Calculated properties

Compound & Symmetry & Case & Functional & Log10 of the free holes per cm³ at 300 K & Fermi level at 300 K, above the valence-band top [eV] \\
\hline
BeZnSn2As4 & I-4 & put: In, on: Sn, density: saturated, kelvin: 300, level: hse06-edges & py-sc-fermi, on r²SCAN's energies with HSE06's band edges & 19.3 & -0.02 \\